First-principles data

With r2SCAN, we obtain for Mo on Ga's site in β-Ga2O3 (space group C2/m) (charge +3, on the Ga site with 4 O at 1.84 to 1.87 Å) (remark: such values missed their lab check, which had only other elements) a Ga 2p binding-energy shift from the defect-free crystal in the initial-state approximation (average of 2 atoms 3.2 Å from the defect center) of 1.37 eV, a Ga 2p binding-energy shift from the defect-free crystal in the initial-state approximation (average of 2 atoms 3.4 Å from the defect center) of 1.15 eV, a Ga 2p E_B(defective) − E_B(pristine) in the initial-state picture for an atom 3.5 Å from the defect centre of 1.22 eV and a Ga 2p E_B(defective) − E_B(pristine) in the initial-state picture for an atom 3.6 Å from the defect centre of 1.15 eV.

With r2SCAN, we obtain for Hg on Ga's site in InGaZnO4 (space group P2/m) (Ga and Zn ordered in rows, charge -1) (remark: such values missed their lab check, which had only other elements) a Ga 2p E_B(defective) − E_B(pristine) in the initial-state picture for an atom 3.2 Å from the defect centre of -0.61 eV, a Zn 2p binding-energy shift from the defect-free crystal in the initial-state approximation (average of 2 atoms 3.2 Å from the defect center) of -0.56 eV, a Zn 2p E_B(defective) − E_B(pristine) in the initial-state picture for an atom 3.3 Å from the defect centre of -0.38 eV, a Zn 2p binding-energy shift from the defect-free crystal in the initial-state approximation (average of 3 atoms 3.4 Å from the defect center) of -0.41 eV, a Ga 2p binding-energy shift from the defect-free crystal in the initial-state approximation (average of 2 atoms 3.4 Å from the defect center) of -0.46 eV and an In 3d E_B(defective) − E_B(pristine) in the initial-state picture for an atom 3.7 Å from the defect centre of -0.29 eV.

With r2SCAN, we obtain for a vacancy on the Ga sublattice next to F in an interstitial position in wurtzite gallium nitride (charge state -2) (remark: such values missed their lab check, which had only other elements) a Ga 2p binding-energy shift from the defect-free crystal in the initial-state approximation (average of 2 atoms 3.9 Å from the defect center) of -1.15 eV.

Calculations on Ga-site P in zincblende gallium arsenide (charge state +2) with r2SCAN (remark: such values missed their lab check, which had only other elements; one k-point can split like atoms by about 0.3 eV) yield a Ga 2p binding-energy shift from the defect-free crystal in the initial-state approximation (average of 12 atoms 4.0 Å from the defect center) of 0.56 eV.